r2SCAN molecular dynamics predicts that the C knock-on in carborundum (SiC) in P6<sub>3</sub>mc (4H polytype, on one of the polytype's inequivalent sites, bonded to 4 Si, 192-atom cell at 0 K, kicked about 3° off [10-10], 59° from pointing at a bonded neighbour, on a line that passes 0.7 Å from the Si atom 3.5 Å ahead, one trajectory after a recoil of 32.6 eV) has a kinetic energy of the struck atom (at 24.41 fs) of 5.61 eV, a kinetic energy of the struck atom (at 36.66 fs) of 1.56 eV, a kinetic energy of the struck atom (at 53.38 fs) of 0.29 eV, a kinetic energy of the struck atom (at 82.24 fs) of 0.78 eV, a kinetic energy of the struck atom (at 120.58 fs) of 0.27 eV and a kinetic energy of the struck atom (at 181.03 fs) of 0.02 eV.

HSE06 on r2SCAN geometries gives an O atom (bonded to 2 In and 1 Ga at 1.93 to 2.07 Å) in amorphous In-Ga oxide (In:Ga = 3:1) (defect-free, quenched sample 5) (remark: such values missed their lab check; a learned potential made the glass) a quadrupole coupling C_Q of ¹⁷O of 3.90 MHz.

HSE06 on r2SCAN geometries predicts that an extra Ni atom in methyl-doped organosilicate glass (SiCOH) at one CH3 to three Si (charge +1, Fermi level at mid-gap, mean over cells' lowest sites) (remark: not checked against measurements; the glass is a bond-switching model) has a solution energy (against a free Ni atom) of -1.86 eV.

optB88-vdW//rev-vdW-DF2 gives the reaction Mo(N(CH3)2)4* → Mo(CH3NCH2)(N(CH3)2)3* + H* on Si-terminated tetragonal MoSi2(112) (remark: this method puts whole depositions too far uphill) a reaction energy (each species adsorbed separately) of -0.37 eV.

DFT-r2SCAN gives an O atom (bonded to 2 In and 1 Zn; 2.40 Å from the defect) at an O vacancy (charge +2; the missing O was bonded to 2 In and 1 Ga; nearest metals In at 2.1 Å, In at 2.4 Å, Ga at 2.8 Å, Ga at 3.1 Å and Zn at 3.3 Å) in amorphous mixed oxide of indium, gallium and zinc in the atomic proportions 2:3:1 (remark: such values missed their lab check; a learned potential made the glass; includes a lasting rearrangement of the glass) a quadrupole coupling C_Q of ¹⁷O of 5.32 MHz and a field-gradient asymmetry η of 0.53.

DFT-r2SCAN gives ZnTe (F-43m) with 6.25% of the Zn atoms replaced by Cu (1.1×10²¹ cm⁻³) (periodic array of neutral dopants, at the undoped r2SCAN+rVV10 lattice, no spin-orbit coupling) (remark: the same calculation in HSE06 missed its lab check) a calculated change in the band gap on doping (between the host-like band edges) of -0.132 eV.

PBEsol ΔSCF on r2SCAN+rVV10 geometries predicts that a C atom (bonded to 3 H and C; one of 2 alike) of intact adsorbed AlMe2(OiPr) on OH- and NH-covered beta-phase Si<sub>3</sub>N<sub>4</sub>(0001) (6.0 and 6.0 per nm², respectively) (coverage 0.67 per nm²) (remark: its lab check passed, but had no case like this; the surface is metastable, as it has a lower form) has a core-level C 1s binding energy (from the vacuum level of the adsorbate-free surface, calibrated to one measured line) of 289.96 eV.

DD-r2SCAN gives a substitutional Te atom neighboring C at an interstitial site (Te<sub>Si</sub>–C<sub>i</sub>) in diamond cubic elemental silicon (net spin 0 μB at charge +2 and 1 μB at charge +1) a mass-weighted displacement ΔQ between the charge states (+2/+1) of 6.00 amu^½ Å and a largest displacement of an atom between the charge states (+2/+1) of 0.59 Å.

PBEsol ΔSCF on r2SCAN+rVV10 geometries predicts that a C atom (in C5H5; bonded to 2 C, and to Si of the surface) of reacted MgCp2 (turned into C10H10ClMg (with Cl from the slab, on Cl and Si)) on Si<sub>0.5</sub>Ge<sub>0.5</sub>(100)-(2×1):Cl with one Cl per dimer atom (coverage 0.82 per nm²) (remark: not checked against measurements; one random arrangement of the alloy; other products may be lower; less sure, as electrons probably drifted into a level that the hole pulls down) has a core-level C 1s binding-energy shift (relative to C bonded to H, 2 C and Mg in gaseous MgCp2) of -0.73 eV.

DFT-r2SCAN predicts that an H atom (neighbours Ga at 1.56 Å (which has 3 O), Zn at 1.96 Å (4 O), Zn at 2.07 Å (5 O); nearest O at 2.53 and 2.56 Å) at an O vacancy holding two H (charge +2; as one H on metal and a hydroxyl; the missing O was bonded to 2 Ga and 2 Zn; nearest metals Zn at 1.5 Å, Ga at 1.9 Å, Zn at 2.2 Å, Ga at 2.3 Å and Ga at 3.3 Å) in amorphous mixed oxide of indium, gallium and zinc in the atomic proportions 1:3:2 (remark: such values missed their lab check, which had only other elements; a learned potential made the glass) has a quadrupole coupling C_Q of ²H of 0.081 MHz and a field-gradient asymmetry η of 0.29.

RPBE//rev-vdW-DF2 predicts that TaBr<sub>5</sub> on Si-terminated TaSi<sub>2</sub>(10-12) with 13.8 H atoms per nm² preadsorbed (1.53 nm² cell) (remark: the same calculation in rev-vdW-DF2 missed its lab check on clean surfaces; it may split as it lands; an adsorbed state may be short-lived; the clean surface was searched harder than the layer; it binds differently on the clean surface) has a change in adsorption energy from the clean surface (positive if weaker) of 0.57 eV.

DFT-PBEsol predicts that Zr at the Ru(0001)/TiN(111) coincidence interface with N-terminated TiN (one solute atom per 1.01 nm², matched at 16:13 surface cells, rotated by 13.9°, TiN strained by 0.3% and 0.3%) (remark: the same calculation in r2SCAN missed its lab check; an idealized interface, with no sites tried inside the TiN) has a Rice-Wang change in the work of separation per solute atom (negative if embrittling) (solute on the Ru fracture surface) of 1.27 eV.

DFT-HSE06 predicts that V_N near the a-Al<sub>2</sub>O<sub>3</sub>/a-Si<sub>3</sub>N<sub>4</sub> interface (1.8 Å into the amorphous Si3N4 from interface 2, at a site bonded to 3 Si) (remark: one site in one model; the glass itself may hold the carrier; this method missed its lab check) has a transition level above valence band of amorphous Si3N4 (+3/+1) of 0.90 eV, a transition level below conduction band of amorphous Si3N4 (+3/+1) of 3.54 eV, a transition level above valence band of amorphous Al2O3 (+3/+1) of 3.04 eV and a transition level below conduction band of amorphous Al2O3 (+3/+1) of 2.40 eV.

all-electron r2SCAN ΔSCF on r2SCAN+rVV10 geometries gives a C atom (bonded to 3 H and N) of gaseous ethylmethylamine (HNEtMe) (isolated molecule) a core-level C 1s binding-energy shift (relative to C bonded to 4 H in gaseous CH4) of 0.46 eV.

r2SCAN ΔSCF gives an O atom (neighbours Zn at 1.84 Å (which has 4 O), Zn at 1.98 Å (4 O), Zn at 1.99 Å (4 O), Zn at 2.09 Å (4 O)) in a-GaZnO (Ga:Zn = 1:5) (defect-free, quenched sample 5) (remark: not checked against measurements; a learned potential made the glass) a core-level O 1s binding-energy shift (relative to its element's mean in the defect-free film) of -0.13 eV.

RPBE//rev-vdW-DF2 predicts that the surface reaction Ir(acac)3(ads) → Ir(acac)2(ads) + acac(ads) on Ir(111) at an initial Si coverage of 7.4 nm⁻² (1.61 nm² cell, acac: acetylacetonate) (remark: the clean surface was searched harder than the layer; DFT didn't follow the whole path; the clean surface's value is doubtful) has an energy of the transition state less that on the clean surface, both relative to the gas of -1.67 eV.